Task: estimate the hybrid DFT (HSE06) result for Ca6PbSn2 (P-3m1).
Answer: calculated E_g^dir 1.04 eV

Q: What does DFT (r2SCAN) give for TaNi2Si2 (I4/mmm)?
A: The magnetic moment is 0.00 μB per atom.

Task: estimate the DFT-PBEsol result for B2 TaRu (Pm-3m).
Answer: ΔH_f -0.26 eV per atom

Q: What does DFT (r2SCAN) give for YPtGe (P-62m)?
A: The atomic volume is 19.0 Å³ per atom.